Calculated properties

HSE06 on r2SCAN geometries run on InGaZnO₄ (amorphous), Ga atom (bonded to 5 O; 3.88 Å from the defect) at an O vacancy (charge 0; the missing O was bonded to 1 In and 3 Zn; nearest metals In at 1.6 Å, Zn at 1.8 Å, Zn at 2.2 Å, Zn at 2.6 Å and In at 3.2 Å) (remark: such values missed their lab check; a learned potential made the glass; the sign means little, as η is near 1) finished: quadrupole coupling C_Q of ⁷¹Ga = 16.4 MHz